Relaxed structures from a DFT study of interstitial C near the interface of nitrided SiO2 on the polar faces of 4H-SiC

They can include metastable forms and reference structures, such as a clean host or a free molecule. Learned potentials proposed many of the starting structures, and made any amorphous part.

A periodic cell (C84H3N13O62Si122, charge +4), relaxed in r2SCAN:
284
Lattice="11.0972 0 0 -0.4268 11.089 0 -0.4669 -0.38 26.8402" pbc="T T T"
C 7.954 0.728 0.517
C 3.235 7.276 0.629
C 0.203 7.942 0.629
C 1.988 2.082 0.699
C 6.292 6.534 0.723
C 10.093 2.965 0.768
C 1.178 5.07 0.84
N 5.372 9.601 0.849
N 4.97 1.403 0.903
N 7.054 3.634 0.948
N 8.353 8.813 0.877
N 2.423 10.287 0.929
N 10.512 10.997 0.883
N 4.15 4.301 0.959
N 9.209 5.854 0.989
Si 7.075 10.05 1.214
Si 1.542 0.363 1.329
Si 9.685 1.169 1.269
Si 6.647 1.926 1.31
Si 3.716 2.606 1.331
Si 5.003 7.908 1.262
Si 1.972 8.618 1.314
Si 10.016 9.334 1.266
Si 4.112 10.799 1.334
Si 0.724 3.346 1.394
Si 8.737 4.156 1.392
Si 5.796 4.791 1.41
Si 2.901 5.51 1.407
Si -0.194 6.252 1.436
Si 8.022 7.11 1.386
C 1.544 0.402 3.23
C 9.647 1.155 3.183
C 6.674 1.879 3.214
C 3.679 2.615 3.238
C 4.952 7.795 3.171
C 1.968 8.515 3.198
C 10.098 9.254 3.184
C 7.092 10.05 3.161
C 4.11 10.759 3.232
C 0.709 3.36 3.268
C 8.792 4.113 3.266
C 5.817 4.853 3.279
C 2.846 5.586 3.276
C -0.153 6.311 3.288
C 7.936 7.08 3.26
Si 0.258 1.635 3.842
Si 6.666 8.326 3.84
Si 3.683 9.04 3.844
Si 0.687 9.769 3.839
Si 8.796 10.516 3.809
Si 6.243 0.17 3.851
Si 3.255 0.898 3.859
Si 8.364 2.383 3.85
Si 5.393 3.114 3.866
Si 2.417 3.851 3.884
Si 10.504 4.585 3.885
Si 7.517 5.348 3.894
Si 4.546 6.083 3.883
Si 1.556 6.804 3.88
Si 9.654 7.553 3.874
C 0.251 1.641 5.739
C 8.365 2.38 5.747
C 0.689 9.756 5.747
C 8.796 10.497 5.724
C 6.241 0.16 5.77
C 3.254 0.899 5.766
C 5.405 3.12 5.759
C 2.414 3.862 5.774
C 10.503 4.602 5.766
C 7.518 5.347 5.78
C 4.546 6.088 5.779
C 1.552 6.814 5.785
C 9.647 7.55 5.76
C 6.655 8.303 5.756
C 3.676 9.027 5.762
Si 1.531 0.409 6.311
Si 9.633 1.143 6.332
Si 0.69 3.379 6.347
Si 6.669 1.887 6.393
Si 3.709 2.634 6.362
Si 8.793 4.109 6.376
Si 5.82 4.846 6.401
Si 2.847 5.587 6.399
Si -0.167 6.325 6.386
Si 7.94 7.064 6.396
Si 4.963 7.8 6.408
Si 1.973 8.533 6.378
Si 10.07 9.262 6.358
Si 7.089 10.014 6.388
Si 4.108 10.755 6.37
C 1.502 0.432 8.241
C 9.618 1.14 8.209
C 3.73 2.638 8.243
C 0.684 3.392 8.223
C 6.663 1.88 8.296
C 8.793 4.109 8.257
C 5.821 4.841 8.3
C 2.85 5.593 8.292
C -0.164 6.338 8.273
C 7.948 7.058 8.298
C 4.961 7.798 8.314
C 1.969 8.543 8.336
C 10.072 9.25 8.254
C 7.084 10.008 8.297
C 4.097 10.753 8.326
Si 2.013 2.205 8.746
Si 2.368 10.288 8.714
Si 10.841 -0.109 8.795
Si 10.057 2.862 8.825
Si 7.936 0.646 8.918
Si 4.967 1.395 8.944
Si 7.102 3.608 8.925
Si 4.126 4.354 8.941
Si 1.133 5.13 8.874
Si 9.239 5.82 8.919
Si 6.248 6.557 8.943
Si 0.252 8.038 8.948
Si 8.37 8.775 8.93
Si 3.271 7.299 8.97
Si 5.388 9.501 8.963
C 2.053 2.185 10.591
C 10.861 -0.121 10.675
C 10.078 2.837 10.684
C 1.151 5.121 10.745
Si 1.435 0.522 10.794
C 7.964 0.634 10.823
C 7.126 3.592 10.824
C 9.265 5.802 10.825
C 6.265 6.543 10.844
C 8.408 8.772 10.836
C 4.971 1.35 10.857
C 4.138 4.32 10.864
C 3.272 7.284 10.886
C 0.286 8.028 10.869
C 5.39 9.484 10.876
Si 0.705 3.365 11.129
Si 9.68 1.153 11.407
Si 8.855 4.063 11.428
Si 7.984 7.037 11.45
C 2.339 10.308 11.421
Si 6.7 1.874 11.464
Si 3.701 2.59 11.484
Si 5.863 4.815 11.491
Si 2.835 5.523 11.513
Si -0.133 6.266 11.502
Si 4.99 7.739 11.532
Si 10.116 9.269 11.48
Si 7.129 10 11.483
Si 1.96 8.393 11.627
Si 4.231 10.745 11.617
C 2.007 -0.017 12.377
C 0.799 3.24 12.854
C 9.783 1.118 13.302
C 6.727 1.85 13.334
C 8.936 4.012 13.338
C 8.025 7.025 13.311
C 3.716 2.541 13.415
C 5.93 4.798 13.394
C 2.852 5.446 13.444
C 5.002 7.683 13.445
C 10.174 9.279 13.409
C 7.166 9.976 13.37
C -0.098 6.2 13.452
C 2.007 8.376 13.478
C 4.236 10.664 13.486
C 1.738 0.28 13.725
Si 0.387 1.796 13.918
Si 8.459 2.328 13.935
Si 2.246 3.682 13.912
Si -0.346 4.328 13.896
Si 7.689 5.293 13.938
Si 6.355 0.135 14.043
Si 5.477 3.104 14.037
Si 9.698 7.531 13.993
Si 6.739 8.228 14.009
Si 3.737 8.913 14.033
Si 8.862 10.517 13.974
Si 4.583 5.919 14.084
Si 3.502 0.851 14.199
Si 1.592 6.631 14.167
Si 0.751 9.556 14.235
C 0.749 3.256 15.188
O 7.972 5.394 15.543
H 6.745 8.231 15.487
O 8.508 2.171 15.564
O 3.509 8.867 15.64
O 8.663 10.727 15.601
O 4.573 5.651 15.71
N 9.529 7.712 15.696
N 6.429 0.414 15.764
O 3.776 0.969 15.79
N 5.47 3.105 15.783
N 1.654 6.687 15.924
N 0.765 9.305 15.937
Si 8.058 0.752 16.257
H 0.715 3.226 16.275
Si 5.218 1.486 16.411
Si 2.18 8.309 16.404
Si 9.007 6.244 16.462
O 10.376 5.358 16.7
Si 5.045 4.49 16.778
Si -0.63 8.681 16.798
Si 0.617 6.148 17.248
O 8.046 0.891 17.824
O 3.922 3.898 17.817
O 6.14 5.173 17.75
O 8.258 6.717 17.773
O 0.029 7.576 17.786
O 2.65 8.25 17.909
O 9.743 9.613 17.886
O 5.077 1.575 18.012
Si 6.898 6.351 18.565
O 1.17 5.56 18.661
O 6 7.693 18.677
O 0.332 0.575 18.808
Si 4.04 2.592 18.797
O 2.598 1.891 18.935
Si 7.674 0.395 19.325
O 2.1 10.33 19.34
O 6.078 10.35 19.313
Si 10.036 10.432 19.258
Si 2.522 8.776 19.428
Si 1.776 0.663 19.552
Si 5.591 8.845 19.747
O 9.049 -0.238 19.85
O 7.448 5.831 19.979
O 4.008 8.762 20.043
Si 0.704 6.317 20.071
O 7.432 1.742 20.175
O 10.164 6.209 20.154
O 1.48 7.762 20.155
O 4.608 2.895 20.262
O -0.346 9.752 20.578
Si 8.819 5.531 20.79
O 8.935 3.908 20.904
O 6.314 8.452 21.13
O 1.473 0.801 21.152
Si 7.935 2.721 21.379
O 1.21 5.563 21.417
Si 5.128 2.647 21.769
Si 0.233 10.641 21.829
O 6.56 3.381 21.953
O 5.387 1.083 22.132
O 7.58 10.468 22.194
O 8.593 6.167 22.254
O 8.685 1.859 22.533
Si 6.609 9.226 22.499
O 10.549 0.041 22.762
O 3.997 3.153 22.796
O 1.266 9.873 22.819
Si 9.002 0.344 23.006
Si 1.311 5.763 23.003
O 5.268 9.798 23.198
O 2.367 6.922 23.421
Si 5.254 0.229 23.496
Si 7.729 6.656 23.499
O 7.318 8.201 23.489
O 1.83 4.388 23.644
O 6.403 5.734 23.675
O -0.078 6.161 23.729
O 3.708 0.217 23.901
Si 3.197 3.669 24.079
Si 2.018 10.359 24.168
O 8.669 0.041 24.59
O 6.138 0.85 24.736
O 4.206 4.694 24.839
Si 5.297 5.875 24.82
O 8.637 6.589 24.831
O 4.574 7.33 24.756
Si 2.983 7.549 24.753
Si 10.118 6.063 25.05
O 2.531 9.057 24.976
O 1.479 0.135 25.133
O 2.663 2.53 25.103
O -0.07 2.187 25.187
O 8.231 2.404 25.334
Si 7.59 0.885 25.461
O 9.965 4.499 25.457
Si 1.403 1.665 25.651
Si 9.707 2.931 25.776
O 2.497 6.696 26.111
O -0.273 7.196 26.098
O 6.139 5.907 26.212
H 0.764 4.686 26.589

A periodic cell (C84H3N13O62Si122, charge +4), relaxed in r2SCAN:
284
Lattice="11.0972 0 0 -0.4268 11.089 0 -0.4669 -0.38 26.8402" pbc="T T T"
C 7.97 0.692 0.523
C 3.248 7.237 0.627
C 0.219 7.9 0.634
C 2.005 2.043 0.702
C 6.304 6.492 0.726
C 10.109 2.927 0.776
C 1.192 5.026 0.845
N 4.987 1.363 0.91
N 8.371 8.77 0.88
N 5.39 9.56 0.852
N 2.438 10.246 0.93
N 10.527 10.957 0.888
N 7.071 3.594 0.956
N 4.168 4.257 0.962
N 9.222 5.81 0.996
Si 7.093 10.009 1.218
Si 1.558 0.324 1.336
Si 9.702 1.13 1.277
Si 6.664 1.886 1.322
Si 3.733 2.563 1.339
Si 5.018 7.871 1.269
Si 1.985 8.582 1.322
Si 10.032 9.294 1.275
Si 4.129 10.759 1.34
Si 0.741 3.303 1.406
Si 8.753 4.113 1.406
Si 5.812 4.746 1.417
Si 2.918 5.465 1.409
Si -0.179 6.207 1.443
Si 8.039 7.069 1.392
C 1.565 0.357 3.235
C 9.67 1.112 3.192
C 6.694 1.838 3.223
C 3.696 2.569 3.245
C 4.969 7.749 3.171
C 1.986 8.467 3.198
C 10.118 9.208 3.189
C 7.113 10.007 3.161
C 4.129 10.716 3.234
C 0.727 3.311 3.279
C 8.811 4.067 3.28
C 5.834 4.806 3.287
C 2.862 5.537 3.277
C -0.139 6.262 3.295
C 7.953 7.034 3.265
Si 6.684 8.286 3.846
Si 8.814 10.477 3.821
Si 6.262 0.129 3.859
Si 3.271 0.854 3.877
Si 0.28 1.588 3.867
Si 8.384 2.337 3.869
Si 5.405 3.067 3.884
Si 2.433 3.802 3.899
Si 10.525 4.534 3.904
Si 7.534 5.302 3.906
Si 4.56 6.037 3.89
Si 1.571 6.756 3.886
Si 9.672 7.511 3.886
Si 3.699 9.002 3.854
Si 0.703 9.732 3.857
C 8.82 10.453 5.73
C 6.265 0.116 5.762
C 3.276 0.847 5.774
C 0.284 1.579 5.763
C 8.393 2.327 5.765
C 5.415 3.067 5.778
C 2.431 3.806 5.786
C 10.53 4.54 5.786
C 7.537 5.296 5.789
C 4.561 6.039 5.78
C 1.569 6.76 5.777
C 9.668 7.505 5.771
C 6.675 8.259 5.754
C 3.696 8.981 5.754
C 0.713 9.706 5.752
Si 1.57 0.345 6.376
Si 9.671 1.088 6.37
Si 6.692 1.834 6.405
Si 3.715 2.573 6.399
Si 0.721 3.307 6.393
Si 8.817 4.056 6.394
Si 5.835 4.795 6.411
Si 2.861 5.531 6.403
Si -0.142 6.268 6.394
Si 7.96 7.016 6.401
Si 4.98 7.755 6.405
Si 1.995 8.476 6.395
Si 10.098 9.222 6.381
Si 7.112 9.972 6.391
Si 4.136 10.705 6.391
C 1.568 0.334 8.269
C 9.664 1.086 8.252
C 6.688 1.839 8.303
C 3.716 2.576 8.286
C 0.717 3.31 8.281
C 8.809 4.062 8.272
C 5.827 4.795 8.304
C 2.859 5.53 8.287
C -0.15 6.278 8.274
C 7.959 7.018 8.295
C 4.976 7.756 8.299
C 1.992 8.473 8.29
C 10.096 9.224 8.274
C 7.11 9.974 8.291
C 4.137 10.706 8.288
Si 7.969 0.607 8.931
Si 4.983 1.342 8.936
Si 2.018 2.064 8.865
Si 10.078 2.815 8.861
Si 7.114 3.569 8.931
Si 4.128 4.298 8.945
Si 1.148 5.063 8.889
Si 9.249 5.779 8.92
Si 6.253 6.519 8.934
Si 3.278 7.243 8.939
Si 0.277 7.991 8.92
Si 8.387 8.741 8.92
Si 5.407 9.471 8.943
Si 2.441 10.187 8.889
Si 10.511 10.949 8.869
C 10.073 2.817 10.723
C -0.168 -0.144 10.777
C 7.978 0.618 10.842
C 4.976 1.346 10.847
C 2.023 2.033 10.757
C 7.12 3.579 10.831
C 1.146 5.067 10.762
C 9.252 5.783 10.825
C 6.251 6.522 10.831
C 3.271 7.233 10.847
C 0.266 7.992 10.832
C 8.384 8.752 10.817
C 2.448 10.162 10.8
C 4.124 4.293 10.864
C 5.398 9.471 10.857
Si 1.566 0.294 11.2
Si 0.705 3.301 11.188
Si 9.699 1.135 11.439
Si 8.841 4.053 11.438
Si 7.961 7.023 11.429
Si 1.978 8.441 11.448
Si 10.082 9.232 11.434
Si 6.688 1.861 11.454
Si 3.693 2.572 11.486
Si 5.844 4.803 11.48
Si 2.83 5.513 11.489
Si -0.142 6.259 11.47
Si 4.971 7.732 11.494
Si 7.106 9.984 11.463
Si 4.131 10.717 11.475
C 0.721 3.335 12.929
C 1.473 -0.004 13.101
C 6.672 1.882 13.33
C 7.961 7.046 13.294
C 1.984 8.418 13.341
C 9.729 1.173 13.36
C 3.68 2.638 13.43
C 8.88 4.056 13.363
C 5.887 4.836 13.392
C 2.818 5.496 13.428
C -0.148 6.279 13.425
C 4.952 7.722 13.416
C 10.057 9.272 13.352
C 7.105 10.004 13.356
C 4.108 10.723 13.4
Si 8.382 2.364 13.948
Si 2.19 3.779 13.944
Si 10.674 4.476 13.91
Si 7.632 5.331 13.943
Si 6.279 0.16 13.997
C 1.626 0.845 14.04
Si 5.457 3.154 14.045
Si 9.614 7.55 13.971
Si 6.679 8.256 13.989
Si 3.676 8.967 13.956
Si 8.795 10.546 13.968
Si 0.161 2.067 14.121
Si 4.542 5.964 14.075
Si 1.559 6.682 14.109
Si 0.637 9.425 14.076
Si 3.535 0.982 14.205
C 0.647 3.506 15.278
O 7.922 5.462 15.549
H 6.688 8.245 15.468
O 8.454 2.182 15.58
O 3.456 8.923 15.564
O 8.615 10.723 15.6
N 6.381 0.419 15.732
O 4.537 5.674 15.703
N 9.468 7.781 15.67
O 3.784 1.004 15.795
N 5.469 3.139 15.791
N 0.717 9.372 15.792
N 1.615 6.761 15.87
Si 8.005 0.746 16.245
Si 2.132 8.387 16.338
Si 5.222 1.519 16.419
H 0.601 3.524 16.362
Si 8.942 6.332 16.464
O 10.313 5.462 16.716
Si 10.434 8.774 16.726
Si 5.03 4.526 16.777
Si 0.581 6.242 17.207
O 6.129 5.214 17.74
O 0.027 7.691 17.719
O 7.977 0.882 17.811
O 3.922 3.931 17.83
O 8.203 6.82 17.774
O 2.602 8.375 17.846
O 9.768 9.724 17.833
O 5.066 1.599 18.018
O 1.144 5.642 18.611
Si 6.866 6.39 18.573
O 5.941 7.707 18.704
O 0.301 0.671 18.835
Si 4.041 2.625 18.809
O 2.586 1.953 18.959
Si 10.029 10.493 19.24
Si 7.642 0.401 19.325
O 2.064 10.398 19.328
O 6.041 10.366 19.34
Si 2.476 8.841 19.387
Si 1.753 0.732 19.572
O 9.023 -0.236 19.825
Si 5.539 8.866 19.767
O 7.441 5.841 19.966
Si 0.687 6.36 20.044
O 3.95 8.8 20.024
O 10.148 6.229 20.128
O 1.442 7.814 20.106
O 7.427 1.756 20.167
O 4.627 2.905 20.271
O -0.352 9.8 20.552
Si 8.813 5.539 20.775
O 8.936 3.916 20.89
O 1.461 0.841 21.174
O 6.246 8.456 21.154
Si 7.942 2.726 21.374
O 1.208 5.61 21.386
Si 5.146 2.641 21.776
Si 0.229 10.659 21.825
O 6.574 3.385 21.963
O 5.413 1.077 22.14
O 8.592 6.167 22.242
O 7.58 10.453 22.176
O 8.693 1.85 22.517
Si 6.602 9.223 22.513
O 10.543 0.027 22.769
O 4.012 3.131 22.803
O 1.271 9.878 22.797
Si 8.993 0.333 22.998
Si 1.315 5.76 22.981
O 5.285 9.804 23.244
O 2.373 6.908 23.42
Si 5.261 0.237 23.513
Si 7.734 6.645 23.497
O 7.327 8.191 23.484
O 1.837 4.371 23.587
O 6.407 5.724 23.675
O -0.072 6.137 23.722
O 3.707 0.22 23.889
Si 3.193 3.659 24.068
Si 2.025 10.351 24.152
O 8.648 0.024 24.576
O 6.129 0.865 24.759
O 4.196 4.689 24.83
Si 5.299 5.858 24.82
O 8.648 6.566 24.825
O 4.582 7.316 24.761
Si 2.991 7.537 24.751
Si 10.128 6.036 25.047
O 2.541 9.047 24.954
O 1.487 0.117 25.126
O 2.65 2.531 25.099
O -0.064 2.16 25.193
O 8.242 2.384 25.342
Si 7.59 0.87 25.471
O 9.978 4.474 25.459
Si 1.41 1.643 25.655
Si 9.718 2.906 25.787
O 2.504 6.682 26.11
O -0.262 7.161 26.101
O 6.142 5.875 26.213
H 0.772 4.64 26.594

A periodic cell (C84H3N13O62Si122, charge +2), relaxed in r2SCAN:
284
Lattice="11.0972 0 0 -0.4268 11.089 0 -0.4669 -0.38 26.8402" pbc="T T T"
C 7.986 0.711 0.538
C 2.026 2.068 0.709
C 3.287 7.298 0.693
C 0.209 7.961 0.688
C 10.13 2.948 0.789
C 6.345 6.525 0.752
N 5.007 1.388 0.917
C 1.217 5.069 0.858
N 8.377 8.797 0.881
N 5.408 9.576 0.859
N 2.451 10.26 0.937
N 10.544 10.981 0.892
N 7.097 3.618 0.965
N 4.195 4.295 0.968
N 9.254 5.835 1.004
Si 7.106 10.018 1.237
Si 1.577 0.334 1.346
Si 9.729 1.146 1.293
Si 6.683 1.913 1.337
Si 3.758 2.598 1.346
Si 5.031 7.863 1.265
Si 1.995 8.562 1.322
Si 10.048 9.3 1.284
Si 4.141 10.768 1.345
Si 0.765 3.342 1.411
Si 8.779 4.146 1.416
Si 5.845 4.787 1.424
Si 2.947 5.524 1.415
Si 8.053 7.087 1.392
Si -0.154 6.26 1.458
C 1.58 0.388 3.243
C 9.685 1.144 3.204
C 6.713 1.868 3.234
C 4.998 7.782 3.19
C 1.996 8.507 3.225
C 10.128 9.25 3.205
C 7.132 10.038 3.175
C 4.146 10.743 3.24
C 3.716 2.602 3.25
C 0.748 3.345 3.284
C 8.834 4.098 3.291
C 5.859 4.837 3.296
C 2.885 5.573 3.289
C -0.116 6.297 3.314
C 7.984 7.067 3.273
Si 6.704 8.308 3.842
Si 3.715 9.015 3.843
Si 8.84 10.498 3.826
Si 6.282 0.151 3.856
Si 3.291 0.88 3.87
Si 0.301 1.616 3.864
Si 8.41 2.364 3.872
Si 5.429 3.099 3.882
Si 2.456 3.837 3.896
Si 10.55 4.57 3.905
Si 7.56 5.338 3.906
Si 4.588 6.072 3.888
Si 1.595 6.796 3.891
Si 9.693 7.548 3.889
Si 0.725 9.749 3.855
C 8.84 10.492 5.743
C 6.286 0.149 5.765
C 3.296 0.884 5.773
C 0.301 1.621 5.764
C 8.416 2.362 5.775
C 5.437 3.103 5.781
C 2.451 3.843 5.789
C 10.552 4.578 5.793
C 7.562 5.334 5.796
C 4.585 6.072 5.785
C 1.593 6.8 5.792
C 9.693 7.546 5.785
C 6.702 8.292 5.762
C 3.718 9.013 5.763
C 0.731 9.747 5.764
Si 1.582 0.387 6.361
Si 9.693 1.122 6.37
Si 6.713 1.87 6.393
Si 3.734 2.61 6.389
Si 0.739 3.346 6.386
Si 8.837 4.094 6.388
Si 5.858 4.833 6.401
Si 2.882 5.57 6.391
Si -0.124 6.31 6.383
Si 7.984 7.058 6.398
Si 5.003 7.792 6.391
Si 2.014 8.523 6.389
Si 10.118 9.27 6.38
Si 7.134 10.009 6.381
Si 4.154 10.743 6.372
C 1.582 0.39 8.251
C 9.695 1.115 8.264
C 6.715 1.873 8.297
C 3.74 2.614 8.283
C 0.74 3.351 8.283
C 8.834 4.099 8.274
C 5.855 4.831 8.305
C 2.884 5.569 8.287
C -0.127 6.313 8.274
C 7.989 7.053 8.309
C 5.004 7.786 8.3
C 2.013 8.527 8.319
C 10.118 9.275 8.289
C 7.133 10.004 8.291
C 4.161 10.743 8.278
Si 10.097 2.848 8.85
Si -0.113 -0.092 8.905
Si 7.993 0.639 8.913
Si 5.01 1.379 8.914
Si 2.039 2.099 8.863
Si 7.139 3.602 8.918
Si 4.154 4.335 8.931
Si 1.17 5.104 8.873
Si 9.275 5.812 8.919
Si 6.282 6.553 8.929
Si 3.308 7.278 8.913
Si 0.275 8.027 8.89
Si 8.413 8.781 8.92
Si 5.429 9.506 8.917
Si 2.449 10.285 8.866
C 2.049 2.09 10.738
C 10.09 2.843 10.709
C -0.104 -0.087 10.833
C 7.994 0.639 10.824
C 5.005 1.372 10.828
C 7.146 3.605 10.825
C 1.174 5.114 10.751
C 9.291 5.809 10.842
C 6.283 6.552 10.844
C 0.258 8.026 10.829
C 8.417 8.785 10.83
C 5.419 9.491 10.837
C 2.449 10.311 10.777
C 4.153 4.338 10.858
C 3.283 7.286 10.863
Si 0.731 3.342 11.139
Si 1.983 8.577 11.152
Si 9.708 1.154 11.423
Si 6.71 1.881 11.429
Si 3.716 2.601 11.447
Si 8.87 4.068 11.428
Si 8.005 7.051 11.433
Si 7.125 10.008 11.439
Si 4.159 10.734 11.435
Si 1.585 0.429 11.465
Si 5.875 4.824 11.473
Si 2.844 5.535 11.486
Si -0.097 6.274 11.489
Si 5.003 7.765 11.477
Si 10.106 9.3 11.458
C 0.731 3.33 12.87
C 1.723 8.894 13.007
C 9.719 1.17 13.334
C 6.685 1.877 13.305
C 8.034 7.045 13.306
C 7.102 10.003 13.336
C 3.709 2.572 13.364
C 8.901 4.04 13.357
C 5.925 4.814 13.395
C 2.87 5.407 13.45
C 5.014 7.686 13.432
C 10.086 9.314 13.397
C 4.126 10.683 13.363
C 1.578 0.48 13.519
C -0.095 6.233 13.488
C 2.202 7.991 13.732
Si 0.325 1.867 13.904
Si 8.4 2.353 13.935
Si 2.227 3.652 13.88
Si -0.393 4.358 13.899
Si 7.675 5.318 13.937
Si 6.269 0.171 13.954
Si 3.338 0.882 14.034
Si 5.435 3.114 14.003
Si 9.7 7.565 13.997
Si 6.763 8.252 13.983
Si 8.771 10.569 13.953
Si 4.592 5.912 14.082
Si 3.925 8.996 14.075
Si 0.559 9.936 14.153
Si 1.568 6.363 14.334
C 0.733 3.303 15.202
H 6.74 8.261 15.463
O 3.639 0.953 15.65
O 8.384 2.184 15.571
O 7.951 5.436 15.551
O 3.478 8.934 15.625
O 8.543 10.736 15.585
N 6.294 0.403 15.692
O 4.572 5.679 15.717
N 9.507 7.746 15.698
N 5.375 3.098 15.759
N 0.742 9.348 15.794
N 1.657 6.662 16.028
Si 7.916 0.753 16.22
Si 5.057 1.465 16.321
H 0.719 3.27 16.291
Si 2.124 8.363 16.37
Si 8.96 6.3 16.477
Si -0.637 8.742 16.737
Si 5.021 4.487 16.767
O 10.321 5.419 16.785
Si 0.567 6.194 17.324
O 6.13 5.166 17.736
O 7.891 0.865 17.789
O 3.907 3.923 17.833
O 8.184 6.801 17.766
O 0.04 7.676 17.759
O 9.783 9.709 17.821
O 4.907 1.52 17.928
O 2.587 8.407 17.878
Si 6.85 6.358 18.567
O 1.13 5.615 18.722
O 5.912 7.672 18.71
O 0.27 0.663 18.835
Si 3.988 2.59 18.78
O 2.509 1.982 18.964
Si 10.007 10.48 19.237
Si 7.6 0.38 19.306
O 6.003 10.34 19.334
Si 2.453 8.855 19.425
O 2.053 10.418 19.375
Si 1.71 0.745 19.588
O 8.984 -0.27 19.779
Si 5.52 8.838 19.776
O 7.427 5.826 19.962
O 3.931 8.783 20.046
O 7.409 1.737 20.15
Si 0.662 6.371 20.129
O 1.415 7.83 20.141
O 4.619 2.823 20.23
O 10.122 6.241 20.161
O -0.381 9.813 20.565
Si 8.789 5.526 20.794
O 8.916 3.899 20.873
O 1.41 0.866 21.184
O 6.236 8.443 21.157
Si 7.909 2.715 21.359
O 1.181 5.629 21.456
Si 5.115 2.635 21.762
Si 0.203 10.673 21.846
O 6.539 3.397 21.911
O 5.423 1.09 22.158
O 7.586 10.434 22.154
O 8.564 6.14 22.254
O 8.645 1.84 22.507
Si 6.602 9.213 22.518
O 10.515 0.044 22.778
O 3.963 3.149 22.754
O 1.258 9.899 22.798
Si 8.96 0.33 23.007
Si 1.287 5.782 23.058
O 5.297 9.818 23.245
Si 5.266 0.246 23.534
Si 7.715 6.623 23.521
O 2.352 6.926 23.457
O 7.334 8.179 23.474
O 1.812 4.378 23.624
O 6.383 5.716 23.667
O -0.114 6.155 23.753
O 3.704 0.233 23.863
Si 3.183 3.666 24.064
Si 2.029 10.359 24.16
O 8.61 0.007 24.57
O 4.591 7.327 24.722
O 6.128 0.875 24.776
O 4.201 4.681 24.803
Si 5.292 5.866 24.838
O 8.615 6.544 24.841
Si 2.995 7.535 24.8
O 2.574 9.068 24.94
O 1.491 0.129 25.123
O 2.666 2.517 25.08
Si 10.108 6.062 25.11
O -0.052 2.169 25.199
O 8.267 2.371 25.34
Si 7.592 0.872 25.504
O 9.975 4.476 25.461
Si 1.421 1.653 25.672
Si 9.732 2.916 25.807
O 2.515 6.708 26.122
O -0.292 7.156 26.126
O 6.142 5.862 26.208
H 0.794 4.696 26.607
